Calculated properties

Crystal	Symmetry	System	Functional	Result
CoCu3Ni2	P3m1, #156	-	BLYP	density of states within about 0.4 eV of the Fermi energy 0.844 states/eV per atom; electron spin polarization in an energy window around EF -46.31 %; highest spin moment of any atom 1.661 μ_B
B3 hafnium nitride	-	O_N, 1 in 16	PBEsol	density of states within about 0.4 eV of the Fermi energy 0.341 states/eV per atom
AsClTa	P-6m2, #187	-	PBE+D3(BJ)	density of states within about 0.4 eV of the Fermi energy 0.463 states/eV per atom
GeSiTi	Fdd2, #43	Ga_Si, 1 in 12	LDA	density of states within about 0.4 eV of the Fermi energy 0.383 states/eV per atom
Sn2S3Te	P3m1	neutral Te-on-Sn antisite (next to 6 S), 24-atom cell	LAK	density of states within about 0.4 eV of the Fermi energy 0.188 states/eV per atom
fluorite-type cobalt disilicide	Fm-3m, #225	neutral Co_Si, 24-atom cell	LDA	density of states within about 0.4 eV of the Fermi energy 0.431 states/eV per atom; total spin moment per cell 0.007 μ_B; highest spin moment of any atom 0.005 μ_B
MoPtTe8W2	Pm, #6	-	PBE	density of states within about 0.4 eV of the Fermi energy 0.476 states/eV per atom
MoN2W	Pmc2_1, #26	Ta_W, 12.5% Ta	PBE	density of states within about 0.4 eV of the Fermi energy 0.406 states/eV per atom